When the gas-phase dissociative electron attachment e⁻ + Ru(PhEt)(cod) → Ru(PhEt)⁻ + cod (PhEt: ethylbenzene, cod: 1,5-cyclooctadiene) is calculated with PBE0-D3(BJ)//ωB97X-D3(BJ) (remark: not checked against measurements), the minimum energy thermochemically required for the reaction at 0 K is 3.26 eV.
We ran HSE06 on a Zn interstitial (Znᵢ) in Dy₂O₃ (space group Ia3̄) (remark: a lower state may be missing; the host's gap may be too narrow; this method missed its lab check; 4f levels left out) and found that its (0/2+) level relative to the valence band maximum is 4.28 eV, its (0/2+) level's depth below the conduction band minimum is 1.19 eV, its acceptor ionization energy (-/0) is 4.82 eV and its (-/0) level's depth below the conduction band minimum is 0.65 eV.
When an O atom (neighbours Zn at 1.94 Å (which has 4 O), Zn at 1.95 Å (4 O), Zn at 2.01 Å (4 O), Zn at 2.02 Å (3 O); 2.6 Å from the defect) at an O vacancy (charge 0; the missing O was bonded to 1 In and 3 Zn; nearest metals Zn at 1.5 Å, Zn at 1.7 Å, In at 1.9 Å, Zn at 2.5 Å and Zn at 3.6 Å) in amorphous mixed oxide of indium, gallium and zinc in the atomic proportions 1:1:4 (broadening = 1 eV, energy calibrated to expt. ZnO peak) is calculated with LAK with a full core hole on r2SCAN geometries (remark: such values missed their lab check; a learned potential made the glass), the oxygen K-edge XAS onset (0.25 Mb cross-section threshold) is 532.38 eV, the center of gravity of the O K-edge absorption from 528 to 548 eV is 538.48 eV and the oxygen K-shell absorption peak energy Ep (only peak) is 535.9 eV.
We ran ωB97M-V/C-PCM//B3LYP-D4 on the SiF₃-N(SiH₃)₂ + N(CH₃)₄⁺/OH⁻ reaction in water (Si–N cleavage, silicon nitride cluster model) (associative reaction path, 1 M etchant as a preformed complex, 3 added explicit waters) (remark: this method missed its lab check; the change with temperature is unreliable; ωB97M-V's Si-N barriers are far below those from measured etch rates) and found that its log10(k_Eyring/s⁻¹) per bond at 80 °C with 1 mol/L pre-associated etchant is -0.3.
We ran r2SCAN+rVV10//rev-vdW-DF2 on SiH₃ adsorbed on the mixed cobalt/silicon-terminated (100) face of CoSi already covered with 8.5 chlorine atoms per square nanometer (simulation cell of 1.17 nm² in the surface plane) (remark: the same calculation in rev-vdW-DF2 missed its lab check on clean surfaces; the surface itself rearranges; the slab's lower magnetic state isn't used) and found that its formation energy with SiH₄(g) and H₂(g) as reference states is -0.06 eV and its ΔE_ads relative to the clean surface (positive = weaker adsorption) is 1.38 eV.
We ran HSE06 on I on C's site in 3C-SiC (space group F-43m) and found that its (2+/3+) level relative to the valence band maximum is 1.36 eV, its (2+/3+) level's depth below the conduction band minimum is 0.86 eV, its (+/2+) level relative to the valence band maximum is 1.73 eV and its (+/2+) level's depth below the conduction band minimum is 0.49 eV.
When the etch step (*O)SiF3 + HF(g) → *OH + SiF4(g) (HF breaking the last Si-O back bond; once the site has reacted with 2 HF) on a-SiO₂, surface OH number density = 4.1 per nm² (one Si at the site coordinated before the step to F at 1.57, 1.57 and 1.57 Å and O at 1.59 Å, 1.45 nm² simulation cell) is calculated with ωB97M-V//r2SCAN+rVV10 with a CCSD(T) cluster correction (remark: not checked against measurements; a better way to the gas may need less; one patch of a glass that a learned potential made; one site of one small amorphous model; the surface is metastable, as it has a lower form), the product desorption energy is 0.36 eV.
We ran PBEsol on Zr₂Ga₃ (space group Fdd2) (at the r2SCAN equilibrium geometry, lattice constants ordered c < a < b) and found that its mean Fermi velocity vF is 3.93 ×10⁵ m/s.
When a Ta interstitial (Taᵢ) in diamond cubic Si (space group Fd3̄m) (charge +2, spin 3/2, about Td symmetry, nucleus: Si with 4 Si at 2.35 to 2.36 Å, 5.96 Å from the atom with the most spin, mean of 12 alike) is calculated with HSE06 (remark: sensitive to the k-mesh; the isotropic part lacks core polarization), the weakest principal silicon-29 hyperfine coupling is -1.85 MHz, the median-magnitude eigenvalue of A(²⁹Si) is -1.86 MHz and the ²⁹Si HF tensor principal value Aii (largest in magnitude) is -2.82 MHz.
We ran optB88-vdW//rev-vdW-DF2 on the reaction AlH2(iPr-amd)* → AlH(iPr-amd)* + H* on Co(0001) (iPr-amd: N,N'-diisopropylacetamidinate) (remark: this method puts whole depositions too far uphill) and found that its surface reaction energy ΔE, each adsorbate in its own cell is 0.17 eV.
We ran DD-r2SCAN on Au on the Ga site (AuGa) in cubic GaP (total magnetic moment 3 μB for q = +1 and 2 μB for q = 0) (remark: the spin is unsure; such barriers missed their lab check, and real ones can be far lower) and found that its ΔEb for hole capture, q = 0 (classical, from potential energy curves along the configuration coordinate) is 0.00 eV and its Eb (Marcus), hole capture, q = 0 is 0.00 eV.
When a free-standing 3.02 nm thick (0001) film of MoP (space group P6̄m2) (atomic layers: 19, termination: Mo on both faces) is calculated with PBEsol + non-self-consistent spin-orbit coupling on rescaled r2SCAN geometries, the density of states at the Fermi level is 0.538 states/(eV atom).
When the ligand transfer F* + AlCl(CH3)2 → CH3* + AlFCl(CH3), which hands CH3 to a top Al atom (originally bonded to 6 F) on 6-coordinate surface site on α-AlF₃(011̄2) (lateral cell area of 1.92 nm²) is calculated with r2SCAN+rVV10 (remark: the saddle may be that of another motion), the Bader charge of the reacting F atom in the activated complex is -0.92 e and the Bader charge of the reacting C atom in the activated complex is -0.75 e.
We ran one-shot HSE06 on r2SCAN+rVV10 orbitals and geometries on a free-standing (011) slab of polar orthorhombic (Pca21) Hf₀.₅Zr₀.₅O₂ with 8 cation layers (polar axis ∥ c, alternating Hf/Zr planes, 1 × (O → 2 F) per face per 37 Å², +/− faces from as-cut P) (remark: not checked against measurements) and found that its relative energy of the parent bulk polymorph, referenced to bulk monoclinic P21/c is 66.1 meV per cation.
When an O atom (bonded to 3 In and 1 Zn at 2.00 to 2.20 Å) in a-InGaZnO₄ model prepared by cooling at 270 K/ps (pristine, quenched model 3) is calculated with LAK on r2SCAN geometries (remark: such values missed their lab check; a learned potential made the glass), the oxygen-17 quadrupolar coupling C_Q is 3.03 MHz.
When the removal of one surface atom as AlBr3(g) on initially clean Al(111) after adsorption of 3.6 Br atoms per nm² (lateral cell area of 0.83 nm²) is calculated with rev-vdW-DF2//r2SCAN+rVV10 (remark: not checked against measurements; an upper bound), the E_removal (easiest site found, any ligands from the surface) is 1.43 eV.
We ran PBEsol on interstitial C at the asymmetric 64° grain boundary (8 -9 1 12)/(3 2 -5 -18) in hcp Ru (site ranked 1 of 106 from the most stable by a learned potential, 0.8 solute atoms per nm²) (remark: not checked against measurements) and found that its solute energy relative to that at its most favourable site in bulk Ru (negative values indicate a segregation tendency) is -1.72 eV.
When the elementary step *Al(CH₃)₃ + *MoO₂Br₂ → *Al(CH₃)₃Br + *MoO₂Br on the Mo(110) surface is calculated with r2SCAN+rVV10//rev-vdW-DF2 (remark: this method puts whole depositions too far uphill; an adsorbate has partly split; a pose with a barely broken bond is lower), the surface reaction energy ΔE, each adsorbate in its own cell is 1.16 eV.
We ran ωB97M-V//ωB97X-D3(BJ) on the gas-phase reaction Mo(MeCp)(CO)(NO) + SiH3OH → MoH(OSiH3)(MeCp)(CO)(NO) (second reactant: a molecular model of a lone silanol, in its smallest model; surface modeled: silica) and found that its transmission coefficient κ (Eckart tunneling, highest TS, 100 °C) is 1, its transmission coefficient κ (Eckart tunneling, highest TS, 200 °C) is 1, its transmission coefficient κ (Eckart tunneling, highest TS, 300 °C) is 1 and its transmission coefficient κ (Eckart tunneling, highest TS, 400 °C) is 1.
We ran DD-r2SCAN on a substitutional Sn impurity (SnC) in cubic diamond (C) (ground-state structure at each charge state q) and found that its elastic dipole P at charge 0, with Pij = P δij (positive for expansion of the host) is 49.1 eV.
We ran r2SCAN+rVV10 on one H2 molecule in Si₂₂C₂₂O₃₃H₆₆ supercell representing low-k OSG (SiCOH) with one terminal methyl per Si (at the transition state in the bottleneck of one cell, centered 2.02 Å from the nearest atom of the unperturbed glass, shortest contact H···H 2.34 Å) (remark: the glass is a bond-switching model) and found that its q_Bader(molecule) is 0.00 e, its molecular bond length is 0.743 Å, its maximum displacement d_max of any glass atom is 0.52 Å and its strain energy of the glass network is 0.05 eV.
When a C atom (bonded to 2 H, C and Ga; one of 3 alike) of intact adsorbed GaEt3 on non-crystalline Al₂O₃ carrying 7.2 OH per nm² of surface (areal coverage of 0.90 per square nanometer) is calculated with r2SCAN ΔSCF on r2SCAN+rVV10 geometries (remark: not checked against measurements; one small patch, and a learned potential made the glass; the surface is metastable, as it has a lower form), the core-level C 1s binding-energy shift (relative to C bonded to 2 H, C and Ga in gaseous GaEt3) is -1.15 eV, the initial-state part of the C 1s shift (relative to C bonded to 2 H, C and Ga in gaseous GaEt3) is -0.38 eV and the final-state (screening) part of the C 1s shift (relative to C bonded to 2 H, C and Ga in gaseous GaEt3) is -0.77 eV.
We ran transition-state theory on optB88-vdW//r2SCAN+rVV10 on H2O adsorbed on a full inhibitor layer of ethanol (bound by EtOH + OH* → C2H5O* + H2O; 4.1 per nm²) on non-crystalline TiO₂ with 4.1 surface OH groups per square nanometer (lateral cell area: 1.46 nm²) (remark: r2SCAN+rVV10 missed its lab check on layers' densities and losses; one patch of a glass that a learned potential made) and found that its molecular desorption activation energy from the local Arrhenius slope at 250 °C is 0.68 eV, its lg(k_des/s⁻¹), molecular desorption, T = 150 °C is 8.5, its lg(k_des/s⁻¹), molecular desorption, T = 250 °C is 10.1, its lg(k_des/s⁻¹), molecular desorption, T = 350 °C is 11.1 and its lg(k_des/s⁻¹), molecular desorption, T = 450 °C is 11.9.
When the ligand transfer O* + COF2 → O-COF* + F*, which hands F to a top In atom (originally bonded to 5 O) on clean bixbyite In₂O₃(111) (lateral cell area of 1.78 nm²) is calculated with r2SCAN+rVV10, the zero-point energy correction to the pre-reaction adsorption energy is 0.05 eV and the zero-point vibrational energy correction to the reaction energy, separated reactants to product is 0.05 eV.
We ran scalar-relativistic r2SCAN on an isolated pair of neutral Rb and Te atoms (lowest electronic state found, the interaction energy over the bare nuclei's repulsion) (remark: not checked against measurements) and found that its screening function φ(0.3 Å) is 0.122, its screening function φ(0.35 Å) is 0.0973, its screening function φ(0.4 Å) is 0.0770, its screening function φ(0.45 Å) is 0.0615, its screening function φ(0.5 Å) is 0.0502 and its screening function φ(0.6 Å) is 0.0350.
When SiCl4 adsorbed on Si-terminated C54-TiSi2(111) is calculated with rev-vdW-DF2 (remark: this method missed its lab check on binding energies), the harmonic ΔG_ads at 200 °C, 10 Pa is 0.79 eV, the harmonic ΔG_ads at 300 °C, 10 Pa is 1.02 eV and the harmonic ΔG_ads at 400 °C, 10 Pa is 1.25 eV.
When a Ga atom (neighbours O at 1.81, 1.85 and 1.85 Å; nearest metal Ga at 3.06 Å; 1.88 Å from the defect) with the most spin in its sphere at an O vacancy (charge +1; the missing O was bonded to 2 Ga and 1 Zn; nearest metals Ga at 1.9 Å, Zn at 2.6 Å, Ga at 2.9 Å, Zn at 3.1 Å and Zn at 3.2 Å) in amorphous mixed oxide of indium, gallium and zinc in the atomic proportions 1:1:2 is calculated with HSE06 on r2SCAN geometries (remark: not checked against measurements; a learned potential made the glass; this method's Ga and In couplings were 30 to 70% too small in two measured radicals; the isotropic part lacks core polarization; this form is never the stable one in HSE06), the A_iso(⁶⁹Ga) is 2078 MHz, the smallest-magnitude principal component of the ⁶⁹Ga HFC tensor is 2002 MHz, the ⁶⁹Ga hyperfine coupling Ayy (intermediate-magnitude principal value) is 2004 MHz and the principal ⁶⁹Ga HFCC (largest in magnitude) is 2227 MHz.
We ran PW6B95-D3(BJ)//ωB97X-D3(BJ) on the gas-phase ligand-exchange reaction WO₂Cl₂ + Al(CH₃)₃ → WO₂(CH₃)Cl + Al(CH₃)₂Cl (remark: not checked against measurements) and found that its 298 K reaction enthalpy is -53.6 kJ mol⁻¹.
When SiH3(NMe2) adsorbed on a free monolayer of WS2 (coverage 0.72 per nm², intact) is calculated with rev-vdW-DF2//r2SCAN+rVV10 (remark: not checked against measurements), the adsorption energy, negative when adsorption is favourable is -0.44 eV.
When a surface N atom (bonded to 2 Al, and to S of the adsorbate; 0.4 Å above the adsorbate-free surface's top heavy atom) beside reacted SF6 (split into F3S (on N) and 3 × F (on Al)) on bare AlN(10-10) (coverage 1.08 per nm²) is calculated with HSE06 ΔSCF on r2SCAN+rVV10 geometries (remark: its lab check passed, but had no case like this; other products may be lower; less sure, as electrons probably drifted into a level that the hole pulls down), the N 1s binding energy (referenced to the vacuum level of the adsorbate-free surface, calibrated to one measured line) is 405.39 eV and the N 1s CLS relative to the substrate component is 4.26 eV.
When one HF molecule in hydrogenated amorphous silicon carbonitride (SiCN:H) with 39% H (modelled as Si36N22C28H54) (at one cell's bottleneck, centred 1.35 Å from the nearest atom of the undisturbed glass, closest contact H to N 1.97 Å) is calculated with r2SCAN on r2SCAN+rVV10 geometries (remark: not checked against measurements; the glass is a bond-switching model; for the intact gas, which may also react with the glass; what the saddle joins is unconfirmed; the barrier is only a lower bound for its path; a lower path may be missing), the ETS − E_gas for permeation (TS: highest point of the easiest path through the glass, gas: free-gas reference state) is 0.61 eV and the energy barrier for diffusion along the easiest path through the glass (highest point minus lowest-energy site) is 1.34 eV.
When the aqueous cleavage of the Ti-N bond of Ti(OOH)(OH)2-NHTi(OH)3 (a cluster model of titanium nitride in peroxide) by H2O2 (keeping its O-O bond) (3 further explicit waters, etchant at 1 mol/L, an alternative to the lowest path found, a path on which the metal first binds the new group) is calculated with r2SCAN-D4/SMD//B3LYP-D4 (remark: this method missed its lab check; the metal has fewer neighbors than in many solids, so may react far more easily than its film; the metal may hold too few waters; ωB97M-V's barriers on metals are below measured ones; forms with a further bridge, which can be much lower, were left out), the Gibbs free energy barrier at 25 °C (largest rise from the reactants or any preceding minimum) is 39.1 kJ mol⁻¹.